amorphous oxide of Ga and Zn in the atomic ratio 5:1, Ga atom (with a share of the trapped electrons; neighbours O at 1.92, 2.07 and 2.16 Å; H at 1.70 Å; nearest metal Ga at 2.54 Å; 1.17 Å from the defect) at an O vacancy holding one H (charge -1; as H on metal; the missing O was bonded to 2 Ga and 1 Zn; nearest metals Ga at 1.2 Å, Ga at 1.8 Å, Zn at 2.5 Å, Ga at 3.3 Å and Ga at 3.3 Å) by DFT-r2SCAN (remark: a learned potential made the glass; metals trap two of the electrons, and in HSE06 such forms are almost never as stable as charge +1) -> gain of s electrons in the atom's sphere (relative to the same atom without the defect) 0.10
amorphous InGaZnO4, In atom (with a share of the trapped electrons; neighbours O at 2.21 and 2.41 Å; nearest metal Zn at 3.42 Å; 3.1 Å from the defect) at interstitial H (charge -1; as a hydroxyl; nearest metals Ga at 2.4 Å, In at 2.5 Å, In at 2.7 Å, In at 2.9 Å and In at 3.1 Å) by DFT-r2SCAN (remark: a learned potential made the glass; metals trap two of the electrons, and in HSE06 such forms are almost never as stable as charge +1; includes a lasting rearrangement of the glass) -> gain of s electrons in the atom's sphere (relative to the same atom without the defect) 0.41
non-crystalline In–Ga–Zn oxide with [In]:[Ga]:[Zn] = 2:1:2, Zn atom (with a share of the trapped electrons; neighbours O at 2.01, 2.14 and 2.16 Å; nearest metal In at 2.66 Å; 2.72 Å from the defect) at interstitial H (charge -1; as a hydroxyl; nearest metals Zn at 2.5 Å, In at 2.6 Å, Ga at 2.6 Å, Zn at 2.6 Å and Zn at 2.7 Å) by DFT-r2SCAN (remark: a learned potential made the glass; it may ionize in a larger cell; metals trap two of the electrons, and in HSE06 such forms are almost never as stable as charge +1) -> gain of s electrons in the atom's sphere (relative to the same atom without the defect) 0.09
In2O3 in the amorphous state, In atom (with a share of the trapped electrons; neighbours O at 2.15, 2.17, 2.51 and 2.52 Å; nearest metal In at 3.09 Å; 1.71 Å from the defect) at an O vacancy (charge 0; the missing O was bonded to 3 In; nearest metals In at 1.7 Å, In at 2.1 Å, In at 2.3 Å, In at 3.3 Å and In at 4.0 Å) by DFT-r2SCAN (remark: a learned potential made the glass; the structure isn't a minimum in HSE06; it may ionize in a larger cell) -> gain of s electrons in the atom's sphere (relative to the same atom without the defect) 0.16
amorphous oxide of In and Ga in the atomic ratio 3:1, In atom (with a share of the trapped electrons; neighbours O at 2.14, 2.17, 2.19 and 2.22 Å; nearest metal In at 2.71 Å; 3.7 Å from the defect) at an O vacancy holding one H (charge -1; as H on metal; the missing O was bonded to 2 In and 2 Ga; nearest metals Ga at 2.0 Å, In at 2.2 Å, In at 2.4 Å, Ga at 2.5 Å and Ga at 3.3 Å) by DFT-r2SCAN (remark: a learned potential made the glass; it may ionize in a larger cell; metals trap two of the electrons, and in HSE06 such forms are almost never as stable as charge +1; includes a lasting rearrangement of the glass) -> gain of s electrons in the atom's sphere (relative to the same atom without the defect) 0.10
non-crystalline In–Ga–Zn oxide with [In]:[Ga]:[Zn] = 1:3:2, In atom (with a share of the trapped electrons; neighbours O at 2.05, 2.23, 2.37 and 2.63 Å; nearest metal In at 2.90 Å; 1.44 Å from the defect) at an O vacancy holding one H (charge -1; as H on metal; the missing O was bonded to 2 In and 1 Ga; nearest metals In at 1.4 Å, In at 1.8 Å, Ga at 2.3 Å, Zn at 3.4 Å and Zn at 3.4 Å) by DFT-r2SCAN (remark: a learned potential made the glass; metals trap two of the electrons, and in HSE06 such forms are almost never as stable as charge +1) -> gain of s electrons in the atom's sphere (relative to the same atom without the defect) 0.19
non-crystalline In–Ga–Zn oxide with [In]:[Ga]:[Zn] = 4:1:1, In atom (with a share of the trapped electrons; neighbours O at 2.07, 2.21, 2.24 and 2.33 Å; nearest metal In at 2.84 Å; 2.47 Å from the defect) at interstitial H (charge -1; as a hydroxyl; nearest metals In at 2.4 Å, In at 2.5 Å, In at 2.8 Å, In at 2.9 Å and In at 2.9 Å) by DFT-r2SCAN (remark: a learned potential made the glass; it may ionize in a larger cell; metals trap two of the electrons, and in HSE06 such forms are almost never as stable as charge +1; includes a lasting rearrangement of the glass) -> gain of s electrons in the atom's sphere (relative to the same atom without the defect) 0.10
non-crystalline In–Ga–Zn oxide with [In]:[Ga]:[Zn] = 10:1:1, In atom (with a share of the trapped electrons; neighbours O at 2.08, 2.11, 2.21 and 2.42 Å; nearest metal In at 2.91 Å; 3.49 Å from the defect) at interstitial H (charge -1; as a hydroxyl; nearest metals Ga at 2.4 Å, In at 2.4 Å, Zn at 2.6 Å, In at 2.8 Å and In at 3.1 Å) by DFT-r2SCAN (remark: a learned potential made the glass; metals trap two of the electrons, and in HSE06 such forms are almost never as stable as charge +1; includes a lasting rearrangement of the glass) -> gain of s electrons in the atom's sphere (relative to the same atom without the defect) 0.10
non-crystalline In–Ga–Zn oxide with [In]:[Ga]:[Zn] = 5:1:6, Ga atom (with a share of the trapped electrons; neighbours O at 1.96, 1.97 and 1.99 Å; nearest metal Zn at 2.54 Å; 1.52 Å from the defect) at an O vacancy (charge 0; the missing O was bonded to 1 In, 1 Ga and 1 Zn; nearest metals Ga at 1.5 Å, Zn at 1.7 Å, In at 2.4 Å, Zn at 3.2 Å and In at 3.7 Å) by DFT-r2SCAN (remark: a learned potential made the glass) -> gain of s electrons in the atom's sphere (relative to the same atom without the defect) 0.14
amorphous oxide of Ga and Zn in the atomic ratio 2:1, Ga atom (with a share of the trapped electrons; neighbours O at 1.89 and 1.90 Å; H at 1.58 Å; nearest metal Ga at 2.40 Å; 1.3 Å from the defect) at an O vacancy holding one H (charge -1; as H on metal; the missing O was bonded to 2 Ga and 1 Zn; nearest metals Ga at 1.3 Å, Ga at 2.0 Å, Zn at 2.1 Å, Ga at 3.1 Å and Ga at 3.3 Å) by DFT-r2SCAN (remark: a learned potential made the glass; metals trap two of the electrons, and in HSE06 such forms are almost never as stable as charge +1) -> gain of s electrons in the atom's sphere (relative to the same atom without the defect) 0.14
non-crystalline In–Ga–Zn oxide with [In]:[Ga]:[Zn] = 3:2:1, In atom (with a share of the trapped electrons; neighbours O at 2.11, 2.12, 2.23 and 2.63 Å; nearest metal In at 2.86 Å; 2.5 Å from the defect) at an O vacancy holding one H (charge -1; as H on metal; the missing O was bonded to 2 In and 1 Zn; nearest metals In at 2.0 Å, Zn at 2.3 Å, In at 2.5 Å, Ga at 2.8 Å and Ga at 3.4 Å) by DFT-r2SCAN (remark: a learned potential made the glass; it may ionize in a larger cell; metals trap two of the electrons, and in HSE06 such forms are almost never as stable as charge +1) -> gain of s electrons in the atom's sphere (relative to the same atom without the defect) 0.18
amorphous In-Ga oxide (In:Ga = 1:2), In atom (with a share of the trapped electrons; neighbours O at 2.13, 2.21, 2.27 and 2.57 Å; nearest metal In at 3.15 Å; 2.41 Å from the defect) at interstitial H (charge -1; as a hydroxyl; nearest metals In at 2.4 Å, In at 2.7 Å, In at 2.7 Å, In at 2.8 Å and In at 3.0 Å) by DFT-r2SCAN (remark: a learned potential made the glass; it may ionize in a larger cell; metals trap two of the electrons, and in HSE06 such forms are almost never as stable as charge +1; includes a lasting rearrangement of the glass) -> gain of s electrons in the atom's sphere (relative to the same atom without the defect) 0.22
amorphous oxide of In and Zn in the atomic ratio 1:2, Zn atom (with a share of the trapped electrons; neighbours O at 1.99, 2.06 and 2.18 Å; nearest metal Zn at 2.65 Å; 3.79 Å from the defect) at interstitial H (charge -1; as a hydroxyl; nearest metals Zn at 2.4 Å, In at 2.4 Å, In at 2.8 Å, Zn at 3.0 Å and In at 3.0 Å) by DFT-r2SCAN (remark: a learned potential made the glass; it may ionize in a larger cell; metals trap two of the electrons, and in HSE06 such forms are almost never as stable as charge +1) -> gain of s electrons in the atom's sphere (relative to the same atom without the defect) 0.07
amorphous oxide of Ga and Zn in the atomic ratio 1:5, Ga atom (with a share of the trapped electrons; neighbours O at 1.93, 1.99, 2.01 and 2.08 Å; nearest metal Zn at 2.39 Å; 2.26 Å from the defect) at an O vacancy holding one H (charge -1; as H on metal; the missing O was bonded to 1 Ga and 3 Zn; nearest metals Zn at 1.4 Å, Zn at 1.9 Å, Zn at 2.0 Å, Ga at 2.3 Å and Zn at 3.3 Å) by DFT-r2SCAN (remark: a learned potential made the glass; it may ionize in a larger cell; metals trap two of the electrons, and in HSE06 such forms are almost never as stable as charge +1) -> gain of s electrons in the atom's sphere (relative to the same atom without the defect) 0.09
amorphous In-Ga-Zn oxide (In:Ga:Zn = 1:3:6), Ga atom (with a share of the trapped electrons; neighbours O at 1.82, 1.87 and 1.93 Å; nearest metal Ga at 2.34 Å; 4.9 Å from the defect) at interstitial H (charge -1; as a hydroxyl; nearest metals Ga at 2.4 Å, Zn at 2.5 Å, Zn at 2.6 Å, Zn at 2.7 Å and Ga at 2.9 Å) by DFT-r2SCAN (remark: a learned potential made the glass; metals trap two of the electrons, and in HSE06 such forms are almost never as stable as charge +1; includes a lasting rearrangement of the glass) -> gain of s electrons in the atom's sphere (relative to the same atom without the defect) 0.07
amorphous oxide of In and Zn in the atomic ratio 1:5, Zn atom (with a share of the trapped electrons; neighbours O at 1.89, 1.98 and 2.06 Å; nearest metal Zn at 2.46 Å; 2.44 Å from the defect) at interstitial H (charge -1; as a hydroxyl; nearest metals Zn at 2.4 Å, Zn at 2.5 Å, Zn at 2.5 Å, Zn at 2.5 Å and Zn at 2.6 Å) by DFT-r2SCAN (remark: a learned potential made the glass; it may ionize in a larger cell; metals trap two of the electrons, and in HSE06 such forms are almost never as stable as charge +1) -> gain of s electrons in the atom's sphere (relative to the same atom without the defect) 0.09
non-crystalline In–Ga–Zn oxide with [In]:[Ga]:[Zn] = 1:1:2, In atom (with a share of the trapped electrons; neighbours O at 2.12, 2.20, 2.35, 2.39 and 2.44 Å; nearest metal In at 2.74 Å; 2.7 Å from the defect) at interstitial H (charge -1; as a hydroxyl; nearest metals Ga at 2.4 Å, In at 2.7 Å, In at 2.8 Å, Zn at 3.0 Å and In at 3.0 Å) by DFT-r2SCAN (remark: a learned potential made the glass; it may ionize in a larger cell; metals trap two of the electrons, and in HSE06 such forms are almost never as stable as charge +1; includes a lasting rearrangement of the glass) -> gain of s electrons in the atom's sphere (relative to the same atom without the defect) 0.15
non-crystalline In–Ga–Zn oxide with [In]:[Ga]:[Zn] = 3:1:2, In atom (with a share of the trapped electrons; neighbours O at 2.16, 2.16, 2.21, 2.29 and 2.29 Å; nearest metal In at 2.96 Å; 1.89 Å from the defect) at an O vacancy (charge 0; the missing O was bonded to 2 In and 1 Ga; nearest metals In at 1.7 Å, In at 1.9 Å, Ga at 2.3 Å, In at 3.3 Å and In at 3.7 Å) by DFT-r2SCAN (remark: a learned potential made the glass; it may ionize in a larger cell) -> gain of s electrons in the atom's sphere (relative to the same atom without the defect) 0.07
amorphous oxide of In and Zn in the atomic ratio 1:3, Zn atom (with a share of the trapped electrons; neighbours O at 1.93, 1.95 and 2.08 Å; nearest metal Zn at 2.44 Å; 1.69 Å from the defect) at an O vacancy holding one H (charge -1; as H on metal; the missing O was bonded to 4 Zn; nearest metals Zn at 1.3 Å, Zn at 1.7 Å, Zn at 1.7 Å, Zn at 2.8 Å and In at 3.3 Å) by DFT-r2SCAN (remark: a learned potential made the glass; it may ionize in a larger cell; metals trap two of the electrons, and in HSE06 such forms are almost never as stable as charge +1; includes a lasting rearrangement of the glass) -> gain of s electrons in the atom's sphere (relative to the same atom without the defect) 0.08
amorphous oxide of Ga and Zn in the atomic ratio 1:2, Ga atom (with a share of the trapped electrons; neighbours O at 1.82, 1.89 and 1.89 Å; nearest metal Ga at 2.52 Å; 1.57 Å from the defect) at an O vacancy (charge 0; the missing O was bonded to 2 Ga and 1 Zn; nearest metals Ga at 1.5 Å, Ga at 1.6 Å, Zn at 2.0 Å, Zn at 2.7 Å and Zn at 3.6 Å) by DFT-r2SCAN (remark: a learned potential made the glass) -> gain of s electrons in the atom's sphere (relative to the same atom without the defect) 0.06
non-crystalline In–Ga–Zn oxide with [In]:[Ga]:[Zn] = 2:1:1, Zn atom (with a share of the trapped electrons; neighbours O at 1.94 and 2.07 Å; H at 1.77 Å; nearest metal In at 2.56 Å; 1.47 Å from the defect) at an O vacancy holding one H (charge -1; as H on metal; the missing O was bonded to 2 In and 2 Zn; nearest metals Zn at 1.5 Å, Zn at 2.1 Å, In at 2.5 Å, In at 2.5 Å and In at 2.9 Å) by DFT-r2SCAN (remark: a learned potential made the glass; it may ionize in a larger cell; metals trap two of the electrons, and in HSE06 such forms are almost never as stable as charge +1; includes a lasting rearrangement of the glass) -> gain of s electrons in the atom's sphere (relative to the same atom without the defect) 0.10
amorphous In-Ga-Zn oxide (In:Ga:Zn = 4:2:3), In atom (with a share of the trapped electrons; neighbours O at 2.08, 2.20, 2.34 and 2.37 Å; nearest metal In at 2.94 Å; 1.63 Å from the defect) at an O vacancy (charge 0; the missing O was bonded to 3 In; nearest metals In at 1.6 Å, In at 2.0 Å, In at 2.2 Å, Ga at 3.0 Å and Zn at 3.2 Å) by DFT-r2SCAN (remark: a learned potential made the glass) -> gain of s electrons in the atom's sphere (relative to the same atom without the defect) 0.13
amorphous oxide of Ga and Zn in the atomic ratio 1:1, Zn atom (with a share of the trapped electrons; neighbours O at 1.87, 1.91 and 2.28 Å; nearest metal Ga at 2.51 Å; 1.9 Å from the defect) at an O vacancy holding one H (charge -1; as H on metal; the missing O was bonded to 2 Ga and 2 Zn; nearest metals Ga at 1.5 Å, Ga at 1.6 Å, Zn at 1.9 Å, Zn at 2.4 Å and Zn at 2.9 Å) by DFT-r2SCAN (remark: a learned potential made the glass; metals trap two of the electrons, and in HSE06 such forms are almost never as stable as charge +1) -> gain of s electrons in the atom's sphere (relative to the same atom without the defect) 0.05